Simulation summary

Formula  Symmetry  System  Theory  Remark  Result
MgCdAsCl  I212121, orthorhombic  -  r2SCAN+rVV10  -  net spin moment 0.00 Bohr magnetons per atom
CsAgUSe3  Cmcm, orthorhombic  -  r2SCAN+rVV10  -  mass per unit volume 6.59 g/cm^3; energy above the lowest-energy combination of other phases -47 meV/atom; E_coh per atom 4.32 eV atom⁻¹
LaHfSbO6  P312  (0001) surface  r2SCAN  -  surface formation energy 1.11 J/m2
PbBi6O8(SO4)3  P-1, triclinic  -  DD-RSH-CAM with spin-orbit coupling  -  calculated E_gap 2.55 eV
CdSb2O6  P312  (20-21) surface  r2SCAN  may be polar  surface formation energy 1.18 J/m2
Y6MoSb2  P-62m, hexagonal  (10-10) face  r2SCAN  -  work function Φ 2.92 eV
Li4BaCa2Si2N6  C2/m  -  DD-r2SCANH with spin-orbit coupling  -  excess of the smallest direct bandgap over the fundamental bandgap at the DD-r2SCANH level 0.24 eV
Rb2CeS3  C2/m, monoclinic  -  r2SCAN+rVV10  -  average volume per atom 30.0 Å3/atom
(VO)2(SO4)2·H2O  P-1, triclinic  -  r2SCAN+U+rVV10  -  formation energy -1.73 eV atom⁻¹
ScZr5ZnSb  C2  -  r2SCAN+rVV10  the magnetic order is undecided  net spin moment 0.15 Bohr magnetons per atom
BiScO4  Cmmm, orthorhombic  (010) face  r2SCAN+rVV10  -  ionisation potential from a semi-local functional 7.77 eV; semilocal electron affinity χ = E_vac − EC 7.00 eV
Bi2TeO6  P212121, orthorhombic  -  r2SCAN with spin-orbit coupling  -  VB-edge spin splitting Δv from r2SCAN 4 meV; CB-edge spin splitting Δc from r2SCAN 307 meV; CBM k-linear spin-splitting strength (r2SCAN+SOC) 1.71 eV Å; relative weight of the Rashba component in the r2SCAN conduction-band-edge spin texture 0.00 %; r²SCAN single-axis weight of the spin polarisation at the bottom of the conduction band 100 %